Simulation summary

crystal & case & functional & net spin on the atom (in its Voronoi cell) [electrons] \\
\hline
diamond cubic silicon & silver–hydrogen defect pair (Ag_Si–H_i), charge +1, spin 1/2, about C1 symmetry, nucleus: Ag with 1 H at 1.77 Å and 4 Si at 2.40 to 2.77 Å, part of the defect, 2.52 Å from the atom with the most spin & r2SCAN on HSE06 geometries & 0.123 \\